DFT results

one N atom replacing one O atom in a-InGaZnO$_4$ cooled at a rate of 270 K ps⁻¹ by HISS (remark: a learned potential made the glass; not checked against measurements, and a related check on crystals missed) => transition energy E(+1/-1), standard deviation over sites 0.34 eV, site-to-site spread (1σ) in the (+1/-1) defect level position above E$_v$ 0.33 eV
substitutional F at the O site in a-InGaZnO with In:Ga:Zn = 3:1:1 by DD-PBE0 (remark: a learned potential made the glass; not checked against measurements; some sites trap no further electrons; some of its traps are shallow in r2SCAN, and may ionise in a larger cell) => transition energy E(+1/-1), standard deviation over sites 0.29 eV
interstitial H in amorphous In-Ga-Zn oxide (In:Ga:Zn = 2:3:1) by HSE06 (relaxed in HSE06) (remark: a learned potential made the glass; not checked against measurements; the RPA puts such levels lower in energy) => σ[ε(+1/-1)] over sites (q = -1: hydride only) 0.24 eV
O vacancy occupied by a single H atom in amorphous In-Ga-Zn-O (In:Ga:Zn = 1:1:4) by DD-PBE0 (remark: a learned potential made the glass; not checked against measurements; some of its traps are shallow in r2SCAN, and may ionise in a larger cell) => transition energy E(+1/-1), standard deviation over sites 0.20 eV, site-to-site variation (standard deviation) of the +1/-1 level, after any energetically favorable hop at each charge 0.18 eV
substitutional Cl at the O site in a-InGaZnO with In:Ga:Zn = 4:2:3 by HSE06 (relaxed in HSE06) (remark: a learned potential made the glass; not checked against measurements; some of its traps are shallow in r2SCAN, and may ionise in a larger cell) => transition energy E(+1/-1), standard deviation over sites 0.24 eV
hydrogen interstitial (H_i) in a-In-Ga-Zn-O with In:Ga:Zn = 2:1:2 by HSE06 hybrid DFT (remark: a learned potential made the glass; not checked against measurements; the RPA puts such levels lower in energy; some of its traps are shallow in r2SCAN, and may ionise in a larger cell) => transition energy E(+1/-1), standard deviation over sites 0.24 eV, site-to-site variation (standard deviation) of the +1/-1 level, after any energetically favorable hop at each charge 0.23 eV